Simulation summary

## Cs4UO2(CO3)3 (C2/c)
r²SCAN results
stiffness matrix element C46: -3.4 GPa

## CsNdS2 (P63/mmc)
r2SCAN+rVV10 results
mean Bader basin volume V_Bader of Cs: 36.4 Å^3
mean Bader basin volume V_Bader of Nd: 19.4 Å^3
mean Bader basin volume V_Bader of S: 33.6 Å^3

## Ba2HCl2F (P4/nmm)
r²SCAN results
⟨q_Bader⟩(Ba): 1.60 e
⟨q_Bader⟩(H): -0.70 e
⟨q_Bader⟩(Cl): -0.82 e
⟨q_Bader⟩(F): -0.85 e

## C9H13NOS2 (P2_1/m)
r2SCAN+rVV10 results
size of the N NMR quadrupolar coupling CQ: 2.85 MHz
highest-frequency N NQR line: 2.28 MHz

## ordered Sr0.75Ca0.25SnO3 (Pm)
r2SCAN with spin–orbit coupling results
hole-band spin splitting: 0.00 meV
conduction-band spin splitting: 0.00 meV

## Mn8Ga4CN3 (P-3m1)
r²SCAN results
largest magnetic moment from the spin density integrated over an atomic sphere: 3.04 μ_B

## Sc4Pd2AuIn (R-3m)
r²SCAN results
size of the In NMR quadrupolar coupling CQ: 68.0 MHz
highest-frequency In NQR line: 11.3 MHz

## SrY2Te4 (Pnma)
HSE06 results
calculated minimum vertical gap between the valence and conduction bands: 1.45 eV
calculated Eg (with SOC): 1.24 eV
calculated direct gap Eg,dir with spin-orbit coupling included: 1.24 eV